First-principles data

We ran r2SCAN on Cu₇Pd₂ (10-10) (P-31m) (d_slab = 7.8 Å) and found that its density of electronic states g(E) within roughly 0.2 eV on either side of the Fermi level is 0.351 states/eV per atom.